Simulation summary

When a surface F atom (bonded to Zn, and to Ti of the adsorbate; level with the adsorbate-free surface's top heavy atom) beside reacted TiCl4 (split into Cl3Ti (on F, O and Zn) and Cl (on Zn)) on fluorinated wurtzite ZnO(10-10) (F coverage 11.9 nm⁻²) (coverage 0.75 per nm²) is calculated with r²SCAN+rVV10 (remark: the surface is metastable, as it has a lower form; other products may be lower), the d(F–Zn) is 2.03 Å and the F(surface)-Ti(adsorbate) bond distance is 1.86 Å.